Computed values

At the r2SCAN+rVV10 with PBEsol's Born charges and ε∞ level, Ba-alloyed SrTiO3 perovskite with 3 Ba on the Sr sublattice per 4 formula units (lowest arrangement found, stress-free, space group Pm, pseudocubic axes a ≤ b ≤ c, single domain at 0 K and fixed strain) (remark: this method missed its lab check; a lower form of the perovskite cell exists; functionals disagree over twofold along one direction; the cell is polar, so this may be a frozen ferroelectric's response; omits the quantum motion that keeps real SrTiO3 non-polar) shows a directionally averaged static relative permittivity ε_r of 69.6, a static dielectric tensor component ε_aa of 78.5, a static κ along the b axis of 65.1 and a c-axis static dielectric constant of 65.1. According to LAK + Landauer transport, the (11-22) twinning boundary in the WC-type phase of MoP (remark: the same calculation in r2SCAN missed its lab check on pure metals' clean boundaries) has a RA of 2.17 fΩ m², a mean electron reflection probability of 59.7 % and a Landauer conductance per unit area of 0.2749 ×10¹⁵ S/m². At the rev-vdW-DF2//r2SCAN+rVV10 level, the reaction Ta(NMe2)5 → C10H29N5Ta* + H* (by C-H scission; Ta(NMe2)5 = pentakis(dimethylamido)tantalum) at a full inhibitor layer of acetylacetone (enol) (bound by Hacac → C5H7O2* + ½ H2; 2.5 per nm²) on clean Ru(0001) (1.57 nm² cell) (remark: not checked against measurements; a product has no bond to the surface, and might desorb) shows a reaction energy to the adsorbed products, relative to the separated reactants of 0.07 eV. At the r2SCAN ΔSCF on r2SCAN+rVV10 geometries level, a surface Rh atom (bonded to 9 Rh, and to Al of the adsorbate; level with the adsorbate-free surface's top heavy atom) beside intact adsorbed AlMe2Cl on clean Rh(111) (coverage 1.01 per nm²) (remark: its lab check passed, but had no case like this; partly dissociated, with a bond stretched by over 18%; at best metastable, as a reacted form is lower) shows a Rh 3d5/2 core-level binding energy (CLBE, Fermi-level reference, aligned to one measured peak) of 306.83 eV, a Rh 3d5/2 BE shift from the substrate signal of -0.39 eV, a Rh 3d5/2 BE shift from the substrate line (initial-state part only) of -0.54 eV and a relaxation contribution to the Rh 3d5/2 chemical shift with respect to the substrate peak of 0.15 eV.